Computed values

We ran r2SCAN with spin–orbit coupling on Zr2ON2 [P1] and found that its valence spin splitting is 5 meV and its conduction spin splitting is 0.00 meV.

When C16H11Cl2NO4 [P-1] is calculated with r2SCAN with spin–orbit coupling, the valence spin splitting is 0.00 meV, the valence spin splitting coefficient α is 0.00 eV Å, the conduction spin splitting is 0.00 meV and the conduction spin splitting coefficient α is 0.00 eV Å.

We ran r2SCAN with spin–orbit coupling on Ca4PBr5 [C2/m] and found that its valence spin splitting is 0.00 meV, its valence spin splitting coefficient α is 0.00 eV Å, its conduction spin splitting is 0.00 meV and its conduction spin splitting coefficient α is 0.00 eV Å.

We ran r2SCAN with spin–orbit coupling on diarsenic pentasulfide [Fdd2] and found that its valence spin splitting is 2 meV, its valence spin splitting coefficient α is 0.06 eV Å and its conduction spin splitting is 2 meV.

When Na2AgPaSe4 [P2/m] is calculated with r2SCAN with spin–orbit coupling, the valence spin splitting is 0.00 meV, the valence spin splitting coefficient α is 0.00 eV Å, the conduction spin splitting is 0.00 meV and the conduction spin splitting coefficient α is 0.00 eV Å.

We ran r2SCAN with spin–orbit coupling on C20H18N4O4 [P-1] and found that its valence spin splitting is 0.00 meV, its valence spin splitting coefficient α is 0.00 eV Å, its conduction spin splitting is 0.00 meV and its conduction spin splitting coefficient α is 0.00 eV Å.

We ran r2SCAN with spin–orbit coupling on BaSr(SeO3)2 [R-3] and found that its valence spin splitting is 0.00 meV, its valence spin splitting coefficient α is 0.00 eV Å, its conduction spin splitting is 0.00 meV and its conduction spin splitting coefficient α is 0.00 eV Å.

When TiC5H5Cl3 [P2_1/m] is calculated with r2SCAN with spin–orbit coupling, the valence spin splitting is 0.00 meV, the valence spin splitting coefficient α is 0.00 eV Å, the conduction spin splitting is 0.00 meV and the conduction spin splitting coefficient α is 0.00 eV Å.

We ran r2SCAN with spin–orbit coupling on Cs2CuAuBr2Cl4 [I4/mmm] and found that its valence spin splitting is 0.00 meV, its valence spin splitting coefficient α is 0.00 eV Å, its conduction spin splitting is 0.00 meV and its conduction spin splitting coefficient α is 0.00 eV Å.

We ran r2SCAN with spin–orbit coupling on Ca3AsP [C2/c] and found that its valence spin splitting is 0.00 meV, its valence spin splitting coefficient α is 0.00 eV Å, its conduction spin splitting is 0.00 meV and its conduction spin splitting coefficient α is 0.00 eV Å.

When scandium sesquitelluride [P-1] is calculated with r2SCAN with spin–orbit coupling, the valence spin splitting is 0.00 meV, the valence spin splitting coefficient α is 0.00 eV Å, the conduction spin splitting is 0.00 meV and the conduction spin splitting coefficient α is 0.00 eV Å.

We ran r2SCAN with spin–orbit coupling on SrCaAt4 [P2/m] and found that its valence spin splitting is 0.00 meV, its valence spin splitting coefficient α is 0.00 eV Å, its conduction spin splitting is 0.00 meV and its conduction spin splitting coefficient α is 0.00 eV Å.

When CoAsO4 [C2/m] is calculated with r2SCAN with spin–orbit coupling, the valence spin splitting is 0.00 meV, the valence spin splitting coefficient α is 0.00 eV Å, the conduction spin splitting is 0.00 meV and the conduction spin splitting coefficient α is 0.00 eV Å.

We ran r2SCAN with spin–orbit coupling on FrK4H5 [C2/m] and found that its valence spin splitting is 0.00 meV, its valence spin splitting coefficient α is 0.00 eV Å, its conduction spin splitting is 0.00 meV and its conduction spin splitting coefficient α is 0.00 eV Å.

We ran r2SCAN with spin–orbit coupling on C17H18N2S2 [P-1] and found that its valence spin splitting is 0.00 meV, its valence spin splitting coefficient α is 0.00 eV Å, its conduction spin splitting is 0.00 meV and its conduction spin splitting coefficient α is 0.00 eV Å.

When IrInH6 [C2] is calculated with r2SCAN with spin–orbit coupling, the valence spin splitting is 0.00 meV, the valence spin splitting coefficient α is 0.10 eV Å and the conduction spin splitting is 51 meV.

We ran r2SCAN with spin–orbit coupling on Cs2Th(SH)2S2 [P-1] and found that its valence spin splitting is 0.00 meV, its valence spin splitting coefficient α is 0.00 eV Å, its conduction spin splitting is 0.00 meV and its conduction spin splitting coefficient α is 0.00 eV Å.

When Ba6Ge2O [P2_1/c] is calculated with r2SCAN with spin–orbit coupling, the valence spin splitting is 0.00 meV, the valence spin splitting coefficient α is 0.00 eV Å, the conduction spin splitting is 0.00 meV and the conduction spin splitting coefficient α is 0.00 eV Å.

We ran r2SCAN with spin–orbit coupling on CaYAgS3 [C2/m] and found that its valence spin splitting is 0.00 meV, its valence spin splitting coefficient α is 0.00 eV Å, its conduction spin splitting is 0.00 meV and its conduction spin splitting coefficient α is 0.00 eV Å.

When Na2SnTeS4 [I-4] is calculated with r2SCAN with spin–orbit coupling, the valence spin splitting is 20 meV, the valence spin splitting coefficient α is 0.07 eV Å and the conduction spin splitting is 23 meV.

We ran r2SCAN with spin–orbit coupling on C12H13NO4 [P-1] and found that its valence spin splitting is 0.00 meV, its valence spin splitting coefficient α is 0.00 eV Å, its conduction spin splitting is 0.00 meV and its conduction spin splitting coefficient α is 0.00 eV Å.

When CsRb2Ca2Cl7 [I4/mmm] is calculated with r2SCAN with spin–orbit coupling, the valence spin splitting is 0.00 meV, the valence spin splitting coefficient α is 0.00 eV Å, the conduction spin splitting is 0.00 meV and the conduction spin splitting coefficient α is 0.00 eV Å.

When Ge3AsP2 [C2/m] is calculated with r2SCAN with spin–orbit coupling, the valence spin splitting is 0.00 meV, the valence spin splitting coefficient α is 0.00 eV Å, the conduction spin splitting is 0.00 meV and the conduction spin splitting coefficient α is 0.00 eV Å.

We ran r2SCAN with spin–orbit coupling on scandium orthoniobate [Cmmm] and found that its valence spin splitting is 0.00 meV, its valence spin splitting coefficient α is 0.00 eV Å, its conduction spin splitting is 0.00 meV and its conduction spin splitting coefficient α is 0.00 eV Å.

We ran r2SCAN with spin–orbit coupling on calcium tellurite [P2_1/c] and found that its valence spin splitting is 0.00 meV, its valence spin splitting coefficient α is 0.00 eV Å, its conduction spin splitting is 0.00 meV and its conduction spin splitting coefficient α is 0.00 eV Å.

When BaCeCl6 [C2/m] is calculated with r2SCAN with spin–orbit coupling, the valence spin splitting is 0.00 meV, the valence spin splitting coefficient α is 0.00 eV Å, the conduction spin splitting is 0.00 meV and the conduction spin splitting coefficient α is 0.00 eV Å.

We ran r2SCAN with spin–orbit coupling on HgCdS2 [Pnma] and found that its valence spin splitting is 0.00 meV, its valence spin splitting coefficient α is 0.00 eV Å, its conduction spin splitting is 0.00 meV and its conduction spin splitting coefficient α is 0.00 eV Å.

We ran r2SCAN with spin–orbit coupling on C16H13Cl [P-1] and found that its valence spin splitting is 0.00 meV, its valence spin splitting coefficient α is 0.00 eV Å, its conduction spin splitting is 0.00 meV and its conduction spin splitting coefficient α is 0.00 eV Å.

When stannic sulfate [C2/m] is calculated with r2SCAN with spin–orbit coupling, the valence spin splitting is 0.00 meV, the valence spin splitting coefficient α is 0.00 eV Å, the conduction spin splitting is 0.00 meV and the conduction spin splitting coefficient α is 0.00 eV Å.

When LaBiO2Br2 [P4mm] is calculated with r2SCAN with spin–orbit coupling, the valence spin splitting is 30 meV, the valence spin splitting coefficient α is 0.24 eV Å, the conduction spin splitting is 60 meV and the conduction spin splitting coefficient α is 0.93 eV Å.

When RbBaPSe4 [P2_1/m] is calculated with r2SCAN with spin–orbit coupling, the valence spin splitting is 0.00 meV, the valence spin splitting coefficient α is 0.00 eV Å, the conduction spin splitting is 0.00 meV and the conduction spin splitting coefficient α is 0.00 eV Å.

When Cs2TlI5 [I4mm] is calculated with r2SCAN with spin–orbit coupling, the valence spin splitting is 110 meV, the valence spin splitting coefficient α is 0.72 eV Å, the conduction spin splitting is 0.00 meV and the conduction spin splitting coefficient α is 0.16 eV Å.